DFT results

α-cristobalite SiO2(101) with 4.9 Q³ silanols/nm², Sb atom (in C8H23OSb2Si2; bonded to O and Sb, and to O of the surface) of the adsorbed product of the step O-Sb(OEt)2* + Sb(SiMe3)3 → O-Sb(OEt)(Sb(SiMe3)2)* + SiMe3(OEt) (earlier: Sb(OEt)3 binds at O-H and loses OEt as EtOH), coverage 0.61 per nm²; r2SCAN ΔSCF on r2SCAN+rVV10 geometries (remark: not checked against measurements; the product may have lower forms; less sure, as electrons probably drifted into a level that the hole pulls down); core-level Sb 3d5/2 binding-energy shift (relative to Sb bonded to 3 O in gaseous Sb(OEt)3): -0.41 eV; final-state (screening) part of the Sb 3d5/2 shift (relative to Sb bonded to 3 O in gaseous Sb(OEt)3): -1.26 eV